Computed values

Mn2Ti3O8 (C2/m); r2SCAN+U; bulk modulus 155 GPa
Ti2MoPb (Fm-3m); DFT-r2SCAN; bulk modulus 150 GPa
TmAgSe2 (P212121); DFT-r2SCAN; bulk modulus 60 GPa
NaIn2Ga (Pnma); r2SCAN+rVV10; bulk modulus 39 GPa
Li2NiO2F (C2/m); r2SCAN+U; bulk modulus 115 GPa
PbSiO4 (I-4); DFT-r2SCAN; bulk modulus 20 GPa
Cu2ScTe3 (C2/m); r2SCAN+rVV10; bulk modulus 44 GPa
hafnium trisulphide (HfS3) (P21/m); r2SCAN+rVV10; bulk modulus 45 GPa
K2CuNbSe4 (Fddd); DFT-r2SCAN; bulk modulus 20 GPa
Zr5CSb3 (P63/mcm); DFT-r2SCAN; bulk modulus 123 GPa
CoSbTe (P2/m); r2SCAN+rVV10; bulk modulus 101 GPa
Tb2RhAl3 (P63/mmc); DFT-r2SCAN; bulk modulus 102 GPa